DFT results

| Compound | Space group | Theory | Remark | Magnetic moment [μB/atom] |
|---|---|---|---|---|
| Sc2Se2S | R-3m | rev-vdW-DF2 | - | 0.00 |
| Dy3SiS2 | Immm | r2SCAN | 4f moments left out | 0.00 |
| Ag4CdGe2S7 | Cc | HSE06 | - | 0.00 |
| Ti₂VO₆ | P4₂/mnm, #136 | HSE06 | - | 0.00 |